Task: estimate the r2SCAN result for InCdBr3 (Pm-3m, no. 221).
Answer: net magnetic moment μ 0.00 μ_B/atom

Q: What does r2SCAN+D3 give for IrSrN (P4_2/mmc, no. 131)?
A: The net magnetic moment μ is 0.00 μ_B/atom.

Task: estimate the HSE06 result for LiAsSe2 (Cc, no. 9).
Answer: net magnetic moment μ 0.00 μ_B/atom

Q: What does r2SCAN+rVV10 give for Na2Se2 (P63/mmc)?
A: The net magnetic moment μ is 0.00 μ_B/atom.

Q: What does r2SCAN+rVV10 give for LaAgCdP2 (P3m1)?
A: The net magnetic moment μ is 0.00 μ_B/atom.

Task: estimate the r2SCAN result for Pa2CN (P4/mmm, no. 123).
Answer: net magnetic moment μ 0.00 μ_B/atom

Task: estimate the r2SCAN result for BaFe4As12 (Im-3).
Answer: net magnetic moment μ 0.11 μ_B/atom

Task: estimate the PBEsol result for La6IrIn2 (P-62m).
Answer: net magnetic moment μ 0.00 μ_B/atom

Q: What does r2SCAN+rVV10 give for BiHF6 (P-1)?
A: The net magnetic moment μ is 0.00 μ_B/atom.

Task: estimate the r2SCAN result for SbAsO4 (P2_1/c, no. 14).
Answer: net magnetic moment μ 0.00 μ_B/atom

Task: estimate the r2SCAN result for MoLiRb5O6 (P-42m, no. 111).
Answer: net magnetic moment μ 0.00 μ_B/atom

Task: estimate the r2SCAN+rVV10 result for Sc2K2Se3S (P2_1/m, no. 11).
Answer: net magnetic moment μ 0.00 μ_B/atom

Q: What does PBEsol give for Mg3GeN (Pm-3m, no. 221)?
A: The net magnetic moment μ is 0.00 μ_B/atom.

Q: What does r2SCAN give for Hg9O (R-3m, no. 166)?
A: The net magnetic moment μ is 0.00 μ_B/atom.

Q: What does HSE06 give for RbH2PO2 (Imm2, no. 44)?
A: The net magnetic moment μ is 0.00 μ_B/atom.

Task: estimate the r2SCAN+rVV10 result for Ga2InSe3 (P1, no. 1).
Answer: net magnetic moment μ 0.00 μ_B/atom

Task: estimate the r2SCAN result for SrNa2P4O12 (P4/nbm, no. 125).
Answer: net magnetic moment μ 0.00 μ_B/atom

Task: estimate the r2SCAN result for ScTcB2 (Pnma).
Answer: net magnetic moment μ 0.00 μ_B/atom

Task: estimate the HSE06 result for Sc2Te3 (R-3c, no. 167).
Answer: net magnetic moment μ 0.00 μ_B/atom

Q: What does r2SCAN give for MgCs4Br6 (P4/mnc, no. 128)?
A: The net magnetic moment μ is 0.00 μ_B/atom.

Q: What does r2SCAN+rVV10 give for Ga2PdSe4 (I4/m, no. 87)?
A: The net magnetic moment μ is 0.00 μ_B/atom.

Q: What does r2SCAN+rVV10 give for Mn2As (P4/nmm) (remark: the magnetic order is undecided)?
A: The net magnetic moment μ is 0.33 μ_B/atom.

Task: estimate the r2SCAN result for Ga2BeSe4 (I-42m, no. 121).
Answer: net magnetic moment μ 0.00 μ_B/atom

Q: What does r2SCAN give for BaBC4N4 (C2/m, no. 12)?
A: The net magnetic moment μ is 0.00 μ_B/atom.

Q: What does PBE give for PdTi6I (Pm-3, no. 200)?
A: The net magnetic moment μ is 0.00 μ_B/atom.

Q: What does r2SCAN+rVV10 give for Hf2TeSe (P4mm, no. 99)?
A: The net magnetic moment μ is 0.00 μ_B/atom.

Task: estimate the r2SCAN+rVV10 result for InSbSe (P3m1).
Answer: net magnetic moment μ 0.00 μ_B/atom

Q: What does r2SCAN+rVV10 give for ZnHBr (P2_12_12_1, no. 19)?
A: The net magnetic moment μ is 0.00 μ_B/atom.

Task: estimate the optB86b-vdW result for LaOI (P4/nmm, no. 129).
Answer: net magnetic moment μ 0.00 μ_B/atom

Task: estimate the r2SCAN result for Nb3GeH (P4_2/mmc, no. 131).
Answer: net magnetic moment μ 0.00 μ_B/atom

Q: What does r2SCAN give for orthorhombic PtSi?
A: The net magnetic moment μ is 0.00 μ_B/atom.

Task: estimate the r2SCAN+rVV10 result for RbSrI3 (R-3c).
Answer: net magnetic moment μ 0.00 μ_B/atom